Simulation summary

We ran r2SCAN+rVV10 on Bi1 Sb1 in R-3m, No. 166 and found that its magnetization M is 0.00 Bohr magnetons per atom.
When Cd1 Mg1 Na2 P2 in P3m1, No. 156 is calculated with r2SCAN meta-GGA, the magnetization M is 0.00 Bohr magnetons per atom.
When Ge1 Si1 Sn2 in I-42d, No. 122 is calculated with HSE06+D3, the magnetization M is 0.00 Bohr magnetons per atom.
We ran r2SCAN meta-GGA on Mo4N2H in P-3m1 and found that its magnetization M is 0.00 Bohr magnetons per atom.
We ran r2SCAN+rVV10 on MoSb2 in C2/m and found that its magnetization M is 0.00 Bohr magnetons per atom.
When Li4Pd2GeTe in P-4m2 is calculated with r2SCAN+rVV10, the magnetization M is 0.00 Bohr magnetons per atom.
We ran r2SCAN+rVV10 on beta-GeS2 and found that its magnetization M is 0.00 Bohr magnetons per atom.
When Ge2 Na6 Pd1 S8 in P-1, No. 2 is calculated with rev-vdW-DF2, the magnetization M is 0.00 Bohr magnetons per atom.
We ran r2SCAN meta-GGA on NaCa2Ga2N2F in I4/mmm and found that its magnetization M is 0.00 Bohr magnetons per atom.
When CoNiBe2 in I4/mmm is calculated with r2SCAN meta-GGA, the magnetization M is 0.00 Bohr magnetons per atom.
We ran r2SCAN meta-GGA on B2 Nb1 Ta2 in Cmmm, No. 65 and found that its magnetization M is 0.00 Bohr magnetons per atom.
We ran r2SCAN+U on Cs3MoO4 in P-1 (remark: the magnetic order is undecided) and found that its magnetization M is 0.12 Bohr magnetons per atom.